Computed values

[r2SCAN] Co2Zr3Ge3 [Cmcm]: V_zz at the Co nucleus = 4.32 ×10²¹ V/m², EFG asymmetry (Co) = 0.86, magnitude of C_Q(Co) = 43.9 MHz, position of the highest-frequency peak in the cobalt NQR spectrum = 8.66 MHz
[HSE06] AcTlGeS4 [P21/m]: theoretical smallest valence-to-conduction band separation at the same k-point = 3.04 eV, theoretical energy gap including spin-orbit interaction = 2.86 eV, theoretical direct band gap with SOC = 2.97 eV
[r2SCAN] V6CrRu [Cmmm]: bulk modulus B = 225 GPa
[r²SCAN+rVV10] NpEr3K3S8 [R-3m]: μ_net without 4f moments = 0.00 μB per formula unit
[r2SCAN] YTiSi3 [P63/mmc]: smallest silicon–silicon separation d_min = 2.38 angstrom, Ti–Si nearest-neighbor distance = 2.55 angstrom, Y–Si nearest-neighbor distance = 3.04 angstrom
[r²SCAN+U] Mn4YCa3O12 [Pm]: plasma frequency = 2.31 eV, Fermi velocity v_F (rms) = 4.36 ×10⁵ m/s, ρ·λ = 41.9 ×10⁻¹⁶ Ω m², minimum plasma energy ħω_p = 2.08 eV, maximum plasma energy ħω_p = 2.58 eV, resistivity–mean free path product along the best axis = 34.2 ×10⁻¹⁶ Ω m²
[r2SCAN] Ni12Li2P7 [P-6]: second-order elastic constant C11 = 272 GPa, second-order elastic constant C12 = 141 GPa, second-order elastic constant C13 = 123 GPa, second-order elastic constant C33 = 216 GPa, second-order elastic constant C44 = 37.9 GPa
[r²SCAN+rVV10] HfTlNaCl6 [P-31c]: Bader partial charge averaged over Na sites = 0.88 e, Bader partial charge averaged over Tl sites = 0.80 e, Bader partial charge averaged over Hf sites = 2.51 e, Bader partial charge averaged over Cl sites = -0.70 e